Simulation summary

indium gallium zinc oxide (InGaZnO4) (space group #10), V_Zn-W_In complex, no cation disorder, lowest-energy defect geometry at each charge | HSE06 hybrid DFT (remark: not checked against measurements) | (0/1+) CTL above the VBM: 2.78 eV | linear pressure coefficient of ε(+1/0) − E_VBM: -5 meV/GPa | linear pressure coefficient of E_CBM − ε(+1/0): 29 meV/GPa
Cu_4 on single-layer MoSe2, before reaction with the surface | HSE06+D3(BJ)//r2SCAN+rVV10 (remark: the same calculation in r2SCAN+rVV10 missed its lab check) | energy of the heaped or upright form less the flat-lying form: 0.06 eV
amorphous 5:1:6 indium-gallium-zinc oxide, O atom (bonded to 3 In and 1 Zn; 3.46 Å from the defect) at an O vacancy holding two H (charge +2; as one H on metal and a hydroxyl; the missing O was bonded to 1 In, 1 Ga and 1 Zn; nearest metals Zn at 1.7 Å, Ga at 2.0 Å, In at 2.8 Å, Zn at 3.3 Å and Zn at 3.3 Å) | r2SCAN meta-GGA (remark: such values missed their lab check; a learned potential made the glass; the sign means little, as η is near 1) | ¹⁷O quadrupolar coupling constant C_Q: 1.96 MHz | electric-field-gradient (EFG) asymmetry η: 0.95
clean Si0.25Ge0.75(001)-2×1, band of the symmetric Si-H stretch of SiH3 bonded to Si (one mode per cell) at the reacting site after the step SiH4(g) → SiH3* + H* (at the two atoms of one dimer (bare Si and bare Si)), in-plane cell area of 2.5 nm² | DFT (PBEsol) (remark: the product may have lower forms) | ν̃_harm: 2126 1/cm
gaseous SiMeF, name: fluoro(methyl)silicon | ωB97X-D3(BJ) | d(Si–C): 1.886 Å | d(Si–F): 1.625 Å | C–Si–F valence angle: 98 degrees
amorphous SiO2 bearing 4.1 OH groups per square nanometer, C atom (in a molecule with no bond to the surface; bonded to 3 H and C) of intact adsorbed BuNH2, 0.69 nm⁻² coverage | HSE06 ΔSCF on r2SCAN+rVV10 geometries (remark: not checked against measurements; one small patch, and a learned potential made the glass; the surface is metastable, as it has a lower form) | core-level C 1s binding-energy shift (relative to C bonded to 3 H and C in gaseous BuNH2): -1.09 eV
cobalt metal (Co) (space group #225), free-standing [111] nanowire (d = 0.56 nm), 14-atom repeat unit, axial transport at 300 K | RPBE on rescaled PBEsol geometries (remark: not checked against measurements; a lower magnetic state may have been missed; very sensitive to the Fermi level) | ballistic Landauer conductance: 2.22 G₀ | ballistic conductance per unit cross-sectional area: 0.676 ×10¹⁵ S/m² | (G_bal/A)/(G_bal/A)_bulk: 0.434 | conductivity ratio σ/σ_bulk assuming equal, constant relaxation times: 0.383 | G↑/(G↑ + G↓) in the ballistic limit (↑ = majority spin): 53 %
amorphous In-Ga-Zn oxide (In:Ga:Zn = 4:2:3), Zn atom (bonded to 4 O; 2.64 Å from the defect) at interstitial H (charge +1; as a hydroxyl; nearest metals Zn at 2.4 Å, Zn at 2.5 Å, Zn at 2.6 Å, In at 2.8 Å and In at 3.6 Å) | r2SCAN meta-GGA (remark: not checked against measurements; a learned potential made the glass; includes a lasting rearrangement of the glass; without the cell's charged background, about 0.2 eV higher per unit of positive charge; with the core hole its sign may differ) | Zn 1s binding energy shift in the initial-state approximation, relative to the Zn mean in the pristine film: -0.37 eV | Zn 1s binding energy shift without final-state effects, relative to the same atom in the absence of the defect: -0.12 eV
adsorbed CH3N(CH3)CH2C(CH3)O on Ni–Si-terminated NiSi(010) (lattice constants ordered b < a < c) | rev-vdW-DF2 | change in zero-point energy upon adsorption: 0.09 eV | q_ads (Bader): -1.31 e | ΔWF on adsorption, 1.16 nm² per adsorbate: -0.97 eV | wavenumber of the stiffest harmonic adsorbate mode: 3057 1/cm
gas-phase dissociative electron attachment e⁻ + Si(nPr)F2 → Si(nPr)F + F⁻ | B2GP-PLYP-D3(BJ)//ωB97X-D3(BJ) (remark: not checked against measurements) | thermochemical threshold at 0 K: 1.86 eV
the gas-phase dissociation TaCl(NMe2)⁻ → Ta(NMe2)⁻ + Cl | ωB97M-V//ωB97X-D3(BJ) (remark: not checked against measurements; a ground state's spin is unsure) | fragmentation energy at 0 K: 5.61 eV
amorphous In-Ga-Zn oxide (In:Ga:Zn = 10:1:1), In atom (with a share of the trapped electrons; neighbours O at 2.12, 2.19, 2.20, 2.23 and 2.29 Å; nearest metal Zn at 3.06 Å; 2.15 Å from the defect) at an O vacancy (charge 0; the missing O was bonded to 2 In and 1 Ga; nearest metals Ga at 1.8 Å, In at 2.1 Å, In at 2.6 Å, In at 3.1 Å and In at 3.2 Å) | r2SCAN meta-GGA (remark: a learned potential made the glass; it may ionize in a larger cell) | gain ΔN_s in sphere-integrated s-state occupation, referenced to the same atom in the defect-free system: 0.06
native copper oxide modeled as Cu2O(100) with 5.6 bridging OH nm⁻², isopropoxodimethylaluminium adsorbed, 1.43 nm² supercell, gas pressure 10 Pa | transition-state theory on r2SCAN+rVV10 (remark: not checked against measurements; includes a rearrangement of the surface) | log₁₀ of the equilibrium fractional surface coverage of the undissociated molecule at 250 °C, reactions excluded: 0.0
Si32P4O74 supercell representing PSG with Si/P = 8, reaction P=O + HF → P(F)-OH of one molecule with one P=O bond, single site picked for low TS energy, d(P=O) = 1.45 Å, attacked P coordination 4 O, double-bond O coordination 1 P | PBE0-D3(BJ) on r2SCAN+rVV10 geometries (remark: barely checked against measurements; the glass is a bond-switching model; other bonds change too; probably about 0.2 eV too low, to judge by coupled cluster on molecules; the highest of 2 saddles) | E(TS) − E(free molecule) − E(empty glass): 0.17 eV | activation barrier ΔE‡ referenced to the molecule's most stable precursor state at the bond: 0.64 eV
non-crystalline Si3N4 with 4.3 surface NH2 and 4.3 surface NH per square nanometer, reaction NH2* + MeSO3H → O3SMe* + NH3 (MeSO3H = methanesulfonic acid), 1.16 nm² supercell, gas pressure 10 Pa | transition-state theory on optB88-vdW//r2SCAN+rVV10 (remark: r2SCAN+rVV10 missed its lab check on sticking probabilities; its edge-sharing tetrahedra may be unusually reactive; one patch of a glass that a learned potential made; the slab has a lower form) | E_a(from adsorbed state, 250 °C) in the Arrhenius rate law: 0.53 eV | lg(k/s⁻¹) for the reaction starting from the adsorbed state, 250 °C: 7.1 | log10 of the rate constant of the reverse reaction in s⁻¹ at 250 °C: 2.8 | log10 of the reaction probability per impingement at T = 250 °C: -0.5
hydrogen adatom layer on the CoSi2(110) surface exposing both cobalt and silicon, in-plane cell area 1.21 nm² | harmonic free energies on r2SCAN+rVV10//rev-vdW-DF2 (remark: not checked against measurements; rough, and ignores reactions) | equilibrium surface coverage at 200 °C under 10 Pa of H2: 0.0 per nm² | equilibrium surface coverage at 300 °C under 10 Pa of H2: 0.0 per nm² | equilibrium surface coverage at 400 °C under 10 Pa of H2: 0.0 per nm²
Σ9 (114)[1-10] symmetric tilt grain boundary in L12 Al3Sc | r2SCAN meta-GGA | smallest distance between two Al atoms: 2.65 Å | closest Al-Sc approach: 2.77 Å | smallest distance between two Sc atoms: 3.13 Å
formation of [Zn(C2H4N4)(H2O)5]²⁺ from [Zn(H2O)6]²⁺ and C2H4N4 in aqueous solution with release of H2O, ligand, in any protonation state: 3-amino-1,2,4-triazole | LC-ωPBE-D3(BJ)/SMD//B3LYP-D4 with no outer waters (remark: the same calculation in ωB97M-V/SMD missed its lab check; the method's mean absolute error on like measurements is 8.8 log units) | log K for binding at 25 °C: 3.1
diamond cubic Si (space group Fd-3m), Al on Si's site next to Ga on Si's site, in its lowest form at each charge | HSE06 hybrid DFT | relaxation volume ΔV_rel of the 0 charge state: 10.9 Å^3 | biaxial strain coefficient of the formation energy, (001) plane, tensile strain positive, charge state q = 0: -84 meV/% | lowest slope of formation energy vs. tensile strain among defect orientations, uniaxial stress along [110], charge 0: -81 meV/% | highest slope of formation energy vs. tensile strain among defect orientations, uniaxial stress along [110], charge 0: 3 meV/%
electron-impact fragmentation of CF3CN gas into the positive ion CF3⁺ and the negative ion CN⁻, parent molecule: trifluoroacetonitrile | B2GP-PLYP-D3(BJ)//ωB97X-D3(BJ) (remark: not checked against measurements) | thermochemical threshold at 0 K: 9.99 eV
lutetium aluminum silicide (Lu2AlSi2) (space group #71), r2SCAN-relaxed structure, a < b < c | LAK + Boltzmann transport with a constant relaxation time (remark: the same calculation in r2SCAN missed its lab check on Hall coefficients for a constant mean free path; so anisotropic that a polycrystal's value can lie far from the mean) | low-field Hall coefficient R_0 for H ∥ a at T = 295 K: 3.36 ×10⁻¹⁰ m³/C | low-field Hall coefficient R_0 for H ∥ b at T = 295 K: 6.71 ×10⁻¹⁰ m³/C | initial slope dρ_H/dB of the ordinary Hall resistivity at 295 K for B ∥ c (negative if electron-like): 2.00 ×10⁻¹⁰ m³/C | orientationally averaged weak-field ordinary Hall coefficient at 295 K: 4.02 ×10⁻¹⁰ m³/C
GaAl7N8 (space group Cm), B on Ga's site, an ordered alloy | r2SCAN meta-GGA | boron Bader net charge at a total defect charge of 0: 2.19 e
amorphous Ta2O5 with 4.7 OH per nm², reaction HfCp(OMe)3 → Hf(C5H5)(OMe)2* + OMe* (HfCp(OMe)3 = (cyclopentadienyl)trimethoxohafnium), 1.27 nm² cell | r2SCAN+rVV10 (remark: this method missed its lab check on barriers; crowded by its periodic images; one patch of a glass that a learned potential made; the saddle may be that of another motion; the slab has a lower form) | E_TS − E(separated reactants): -1.65 eV
substitutional F impurity at a lattice site 3.0 Å beneath the (10-10) surface of Ru | rev-vdW-DF2 (remark: this method missed its lab check on pure metals) | E_sub (F from HF(g) − ½H2(g), Ru to Ru(s)): 4.42 eV | segregation energy relative to the equivalent site 4.6 Å below the surface (negative if this site is favored): 0.01 eV
amorphous SiO2 film on amorphous InGaZnO4, Si atom (bonded to 4 O at 1.57 to 1.70 Å; 2.1 Å from the defect's centre; 1.2 Å into the amorphous SiO2 from the interface) at an O vacancy with added 2 H (charge +4; 0.8 Å into the amorphous SiO2 from the interface) in a stack | HSE06 ΔSCF (remark: atoms' shifts narrowly missed their lab check; one small model of the interface; includes a wider rearrangement of the stack; the passivant doesn't stay bonded at the defect; the frozen core made Si's shifts 12% too large in test molecules) | Si 2p core-level shift with respect to the mean binding energy in the interior of a-SiO2 without the defect: 1.20 eV
HF2⁻-induced splitting of In(OH)2(H2O)-PH2 (InP model cluster) at its In–P bond under aqueous conditions, 1 M etchant, 3 more waters treated explicitly, bond from the metal to the incoming group forms first | ωB97M-V/C-PCM//B3LYP-D4 (remark: this method missed its lab check; the metal has fewer neighbors than in many solids, so may react far more easily than its film; the metal may hold too few waters; ωB97M-V's barriers on metals are below measured ones) | Gibbs free energy of activation ΔG‡ at 25 °C for the greatest climb from the reactants or any previously reached minimum (whether or not on the path): 89.6 kJ/mol | log₁₀(k_TST/s⁻¹) per bond (25 °C, [etchant] = 1 M): -2.9
bare W(110), reaction [C5H7O2]* + Ru(EtCp)2 → EtCp* + [C5H7O2]Ru(EtCp)* (Ru(EtCp)2 = bis(ethylcyclopentadienyl)ruthenium) at a full inhibitor layer of acetylacetone (enol) (bound by Hacac → C5H7O2* + ½ H2; 2.7 per nm²), 1.48 nm² cell, gas at 10 Pa | transition-state theory on rev-vdW-DF2//r2SCAN+rVV10 (remark: not checked against measurements; from a constrained structure, not a true saddle; with estimated vibrations) | lg(k/s⁻¹) for the reaction starting from the adsorbed state, 250 °C: -37.1
polar orthorhombic (Pca21) HfO2 with La on 12.5% of the cation sites and compensating vacancies on 3.12% of the O sites, with the dopants clustered on neighbouring sites, stress-free, Hf28La4O62 cell, single domain, axis 1 the long one and 3 along the polarization as counted from fluorite | DFT (PBEsol) (remark: not checked against measurements; the polar phase is strongly distorted; uncertain, as one strain is very soft; functionals disagree widely) | d33 piezoelectric coefficient: -1.1 pm/V
amorphous 2:3:1 indium-gallium-zinc oxide, In atom (neighbours O at 2.09, 2.12, 2.13, 2.21 and 2.48 Å; nearest metal Zn at 3.19 Å; 2.52 Å from the defect) at interstitial H (charge 0; as H on metal; nearest metals Zn at 1.8 Å, Ga at 2.2 Å, In at 2.5 Å, Ga at 3.2 Å and Ga at 3.4 Å) | HSE06 on r2SCAN geometries (remark: a learned potential made the glass; the structure isn't a minimum in HSE06; this method's Ga and In couplings were 30 to 70% too small in two measured radicals; the isotropic part lacks core polarization; this form is never the stable one in HSE06) | ¹¹⁵In Fermi contact hyperfine coupling: -130 MHz | ¹¹⁵In HFCC (smallest-magnitude principal component): -127 MHz | principal ¹¹⁵In hyperfine coupling constant of intermediate magnitude: -129 MHz | principal ¹¹⁵In hyperfine coupling constant of greatest magnitude: -134 MHz
0.5 ML O(3-fold hollow)/Mo(110)-(2×1), surface Mo atom (bonded to H, O and 10 Mo, and to C of the adsorbate; 1.1 Å below the adsorbate-free surface's top heavy atom) beside reacted imidazole (split into C3H3N2 (on Mo) and H (on Mo)), 0.89 nm⁻² coverage | r2SCAN ΔSCF on r2SCAN+rVV10 geometries (remark: its lab check passed, but had no case like this; other products may be lower) | Fermi-referenced Mo 3d5/2 XPS binding energy calibrated to a single measured peak: 228.04 eV | Mo 3d5/2 chemical shift referenced to the substrate's own Mo 3d5/2 line: 0.15 eV | Mo 3d5/2 XPS shift due to initial-state effects, measured from the substrate's own peak: 0.19 eV | core-hole screening contribution to the Mo 3d5/2 BE shift relative to the substrate signal: -0.04 eV
unmodified (-111) face of monoclinic-phase HfO2, top Hf atom (originally bonded to 6 O) carrying 1 HCOO (the surface has 1 H on its O atoms), surface area of 1.31 nm² per cell | r2SCAN+rVV10 | atomic charge of Hf from Bader analysis: 2.77 e | sum of the Bader charges of the ligands: -0.75 e | Δz of the Hf atom (positive outward): 0.05 Å | shortest Hf–surface bond length: 2.08 Å | number of surface bonds retained by the Hf atom: 6
LuNi2Ge2 (space group I4/mmm), averaged over orientations, single crystal with fully diffuse surfaces | r2SCAN + a Boltzmann size-effect model (remark: not checked against measurements; its bulk resistivity comes from a calculation that missed its lab check) | line resistivity at 295 K (5 nm CD, aspect ratio 1): 48.9 μΩ·cm | line resistivity at 295 K (10 nm CD, aspect ratio 1): 37.1 μΩ·cm | line resistivity at 295 K (20 nm CD, aspect ratio 1): 31.1 μΩ·cm | line resistivity at 295 K (50 nm CD, aspect ratio 1): 27.6 μΩ·cm